With r2SCAN meta-GGA, we obtain for an O atom (bonded to 2 Ga and 2 Zn; 2.98 Å from the defect) at interstitial H (charge -1; as H on metal; nearest metals Zn at 1.6 Å, Zn at 1.8 Å, Ga at 3.0 Å, Zn at 3.4 Å and Zn at 3.4 Å) in amorphous InGaZnO4 (cooled at 3 K/ps) (remark: not checked against measurements; a learned potential made the glass; usually not the lowest form at this charge; includes a lasting rearrangement of the glass; without the cell's charged background, about 0.2 eV higher per unit of positive charge; with the core hole its sign may differ) an initial-state O 1s binding energy relative to the average for oxygen in the defect-free film of 0.03 eV and an initial-state oxygen 1s core-electron binding energy minus that of the same atom without the defect of -0.01 eV.